amorphous SiO<sub>2</sub> with a free OH density of 1.4 nm⁻², etch step (*O)3Si(OH) + HF(g) + NH3(g) → (*O)3SiF + H2O(g) + NH3(g) (HF replacing OH, with NH3 as the proton's relay), Si site with initial Si-O bond lengths of 1.62, 1.63, 1.65 and 1.66 Å, cleavage of the 1.62 Å bond, 1.45 nm² surface cell | transition-state theory on r2SCAN+rVV10 (remark: this method missed its lab check on barriers; a lower path may exist; one patch of a glass that a learned potential made; one site of one small amorphous model; the products lie above the transition state; the surface is metastable, as it has a lower form) | log base 10 of the per-second reaction rate constant of the adsorbed species at 25 °C: 1.8 | log base 10 of the per-second reaction rate constant of the adsorbed species at 250 °C: 6.8 | log base 10 of the per-second reaction rate constant of the adsorbed species at 600 °C: 9.6